First-principles data

When the fluorine-fluorine pair (F_{O}–F_{O}) in monoclinic HfO2 (#14) (charge -2, on the O site with 3 Hf at 2.04 to 2.14 Å, atom: F with 3 Hf at 2.16 to 2.80 Å, 1 F at 2.29 Å and 4 O at 2.43 to 2.74 Å, part of the defect) is calculated with r2SCAN, the QTAIM atomic charge of F in the ground state is -0.80 e.
When an F atom (bonded to 2 Al of the surface) of reacted SnF4 (split into F3HOSn (with OH from the slab, on O) and F (on Al)) on (0001)-oriented α-Al2O3 with its surface hydroxylated to 15.3 bridging OH per nm² (at a coverage of 0.73/nm²) is calculated with r2SCAN on r2SCAN+rVV10 geometries (remark: other products may be lower), the atoms-in-molecules (AIM) charge on F in the ground state is -0.89 e, the Q_Bader of F (final state, incl. core-hole charge) is -0.07 e and the adsorbate's uptake of Bader electrons in response to core ionisation (overstates the charge transfer) is 0.16.
We ran r2SCAN on r2SCAN+rVV10 geometries on an F atom (bonded to Si of the surface; accepting an H bond from O) of reacted SiF4 (split into CH3F3Si (with CH3 from the slab, with no bond to the surface) and F (on Si)) on TMS-functionalized α-cristobalite SiO2(101) with 2.4 O-TMS and 2.4 OH per nm² (at a coverage of 0.61/nm²) (remark: one of several forms of this termination; other products may be lower) and found that its atoms-in-molecules (AIM) charge on F in the ground state is -0.86 e, its Q_Bader of F (final state, incl. core-hole charge) is -0.05 e and its adsorbate's uptake of Bader electrons in response to core ionisation (overstates the charge transfer) is 0.18.